Calculated properties

With optB88-vdW, we obtain for TiPtGa (P63/mmc) a V/N of 15.6 Å^3/atom.